Computed values

glassy SrTiO3, reaction Ti-O + H2O → Ti-OH + H-O of one molecule with one Ti-O bond, at one 1.83 Å bond picked as typical, with the attacked Ti bonded to 5 O, and the leaving O to 2 Ti and 2 Sr at angles of 90°, 94° and 129° to the bond, with the molecule beside it, before it reacts by r2SCAN+rVV10 (remark: a learned potential made the glass; other bonds change too) -> attacked-Ti Bader charge 2.21 e, Bader charge q(O) of the leaving atom -1.30 e, AIM charge on the oxygen atom from the reactant molecule -1.39 e, Bader charge of the transferred hydrogen 0.65 e
polar orthorhombic (Pca21) ZrO2 with Sc on 3.12% of the cation sites and Ta on 3.12% of the cation sites, stress-free, one quasi-random Zr30ScTaO64 cell, uniform polarization reversal with the polar and spacer layers swapping roles by DFT-LDA (remark: not checked against measurements) -> energy offset of the reversed-polarization state from the starting state, without dopant migration -0.2 meV per formula unit, spontaneous polarisation along c, taken as half the switched charge 56.5 μC/cm2